First-principles data

Within r2SCAN+rVV10, a freestanding (0001)-oriented film of wurtzite ZnO (P63mc, 6 cation layers thick) (2×2 cell, with 4 × (NH2⁻ added on the positive face and H⁺ added on the negative face) per 36 Å² cell) (remark: not checked against measurements) is found to have a polar displacement ratio u_mid/u_bulk (mid-film component along u_bulk) of 103 %, a magnitude of the in-plane relative cation–anion displacement in the middle of the slab of 0.002 Å and a polar displacement of cations relative to anions at the film center, toward the positive surface of 0.645 Å.

Within r2SCAN+rVV10, an isolated slab with 8 metal-atom layers built from bulk ferroelectric Pca21 Hf₀.₅Zr₀.₅O₂ in the (011) orientation (polar axis c, Hf and Zr in alternate planes, with 3 HCl taken up on each face per 37 Å² cell) (remark: not checked against measurements; it may have no barrier to the lower form; only metastable) is found to have a polar displacement ratio u_mid/u_bulk (mid-film component along u_bulk) of 46 %, a magnitude of the in-plane relative cation–anion displacement in the middle of the slab of 0.136 Å and a polar displacement of cations relative to anions at the film center, toward the positive surface of 0.051 Å.